Q: What does r²SCAN give for ZrGe in Cmcm?
A: The D_calc is 7.249 g/cc, the mean nearest-neighbour (NN) spacing is 2.684 Å, the a is 3.828 Å, the b-axis length is 10.14 Å, the c-axis lattice parameter is 3.866 Å and the average of the 9 shortest interatomic distances from the Ge site is 2.794 Å.

Q: What does GFN1-xTB (tight binding) give for ordered Sn0.25Si0.75 in No. 8 ((001)-plane biaxial strain: +1.5%) (remark: without LO-TO splitting)?
A: The ω_max(Γ) is 466 cm-1.

Task: estimate the HSE06 result for Co3GaAl2 in P4/mmm.
Answer: formation energy from the elements -0.33 eV atom⁻¹

Task: estimate the optB88-vdW result for NiPd2Sc3 in No. 123 (uniaxial strain ε = -1% along [110]).
Answer: mean atomic volume 17.1 Å3/atom

Q: What does PET-MAD-S 1.6+D3(BJ) (machine-learned potential) give for In5AlAs6 in P3m1 (-2.25% uniaxial strain along [1-100]) (remark: without LO-TO splitting)?
A: The ω_max(Γ) is 371 cm-1.

Q: What does r²SCAN give for B4NAs3 in Amm2?
A: The lowest zone-center optical phonon frequency (negative if imaginary) is -250.7 cm-1.

Task: estimate the PBEsol+SOC result for Pb3CrSeTe3 in No. 160.
Answer: average DOS within approximately ±0.2 eV of the Fermi level 0.424 states/eV per atom, maximum local spin moment 3.632 μ_B and largest absolute orbital contribution to an atom's magnetic moment 0.026 μ_B

Measurements on SiSe2 (phase not stated) find a band gap of 2.4 eV.
Task: estimate the GGA-PBEsol result for SiSe2 in I-42d.
Answer: theoretical band-gap energy 2.25 eV

Q: What does EAM (force field) give for Pt3W in No. 47?
A: The lowest zone-center optical phonon frequency (negative if imaginary) is 31.08 cm-1.

Q: What does GGA-PBEsol give for RhPdCa2 in No. 225?
A: The formation energy from the elements is -0.41 eV atom⁻¹.

Task: estimate the GGA-PBEsol result for LiNa3Cs2SbAs in No. 6.
Answer: theoretical band-gap energy 0.35 eV

Task: estimate the GGA-PBEsol result for ordered Mg0.5Hg0.5S in No. 160.
Answer: lowest zone-center optical phonon frequency (negative if imaginary) 43.25 cm-1

Q: What does SCAN+rVV10 give for tin sesquiselenide in No. 166 (keeping the Sn2Te3 lattice) (remark: doubtful)?
A: The average DOS within approximately ±0.2 eV of the Fermi level is 0.252 states/eV per atom.

Q: What does PBEsol+DMFT give for Co4AgNb in No. 216?
A: The long-time d-shell moment in the paramagnet (maximum over sites) is 0.443 μ_B, the instantaneous d-shell moment (maximum over sites) is 1.758 μ_B and the QP mass enhancement is 1.743.

Task: estimate the WC result for In2Al5P3Bi4 in No. 160 (keeping the In2Al5P3Sb4 lattice).
Answer: theoretical band-gap energy 0.00 eV

Q: What does HSE06 give for Zr2O in No. 164?
A: The lowest zone-center optical phonon frequency (negative if imaginary) is 122.9 cm-1.